amorphous TiO2 with 4.1 OH per nm², bis(ethylcyclopentadienyl)ruthenium adsorbed on a full inhibitor layer of pyridine (bound by pyridine + H* → C5H6N*; 1.4 per nm²), less one molecule per cell,, 1.46 nm² cell
functional: transition-state theory on rev-vdW-DF2//r2SCAN+rVV10
remark: not checked against measurements; one patch of a glass that a learned potential made; with estimated vibrations
Arrhenius activation energy of molecular desorption at 250 °C: 0.70 eV
150 °C rate constant for desorption as the intact molecule, as log10(k/s⁻¹): 9.9
250 °C rate constant for desorption as the intact molecule, as log10(k/s⁻¹): 11.5
350 °C rate constant for desorption as the intact molecule, as log10(k/s⁻¹): 12.6

gas-phase dissociative electron attachment e⁻ + EtSH → CH3CHSH⁻ + H, parent molecule: ethanethiol
functional: B2GP-PLYP-D3(BJ)//ωB97X-D3(BJ)
remark: not checked against measurements
thermochemical threshold at 0 K: 3.44 eV

ZnO (wurtzite), Na content 16.7% and Al content 16.7% of cation sites, stress-free, one quasi-random Zn32Na8Al8O48 cell, single domain
functional: r2SCAN
remark: not checked against measurements
C11: 173 GPa
C12: 99 GPa
C13: 86 GPa
C33: 162 GPa
C44: 37 GPa

the gas-phase ion-pair formation e⁻ + Mg(NCO)2 → Mg(NCO)⁺ + NCO⁻ + e⁻
functional: PBE0-D3(BJ)//ωB97X-D3(BJ)
remark: not checked against measurements
thermochemical threshold at 0 K: 9.07 eV